DFT results

Y2GaN3 (space group I4/mmm); PET-OMat-S (machine-learned potential); C44: 101.6 GPa
V2Re3CoGa2 (space group R3m); MACE-MPA-0 (machine-learned potential); C44: 82.12 GPa; Poisson's ratio (Voigt–Reuss–Hill average): 0.340; longitudinal sound speed in the polycrystalline material: 5.473 km s⁻¹; isotropic aggregate V_S: 2.696 km s⁻¹; Debye temperature from elastic wave velocities: 376.4 K
GaAl5N5P (space group P3m1); PET-OMAD-S (machine-learned potential); C44: 82.60 GPa; Poisson's ratio (Voigt–Reuss–Hill average): 0.278; empirical Vickers hardness estimate: 12.80 GPa; longitudinal sound speed in the polycrystalline material: 8.754 km s⁻¹; isotropic aggregate V_S: 4.857 km s⁻¹; Debye temperature from elastic wave velocities: 708.1 K
ordered Na0.5Li0.5TaO3 (space group R3); SevenNet-l3i5 (machine-learned potential); C44: 58.24 GPa; Poisson's ratio (Voigt–Reuss–Hill average): 0.241; longitudinal sound speed in the polycrystalline material: 5.250 km s⁻¹; isotropic aggregate V_S: 3.068 km s⁻¹; Debye temperature from elastic wave velocities: 446.2 K